DFT results

tetragonal Ag2 As2 Sr1 (space group I4/mmm, No. 139)
functional: DFT (r2SCAN)
reflectance (450 nm): 42 %
reflectance (550 nm): 40 %
reflectance (633 nm): 41 %
reflectance (650 nm): 41 %

tetragonal Cu1 Rh3 Sb4 Sr2 (space group P-4m2, No. 115)
functional: DFT (r2SCAN)
reflectance (450 nm): 34 %
reflectance (550 nm): 44 %
reflectance (633 nm): 53 %
reflectance (650 nm): 56 %

orthorhombic Er1 Ge1 Ni1 (space group Pnma, No. 62)
functional: DFT (r2SCAN)
reflectance (450 nm): 40 %
reflectance (550 nm): 44 %
reflectance (633 nm): 48 %
reflectance (650 nm): 49 %

hexagonal As2 Dy2 Ni1 (space group P63/mmc, No. 194)
functional: DFT (r2SCAN)
reflectance (450 nm): 37 %
reflectance (550 nm): 41 %
reflectance (633 nm): 42 %
reflectance (650 nm): 41 %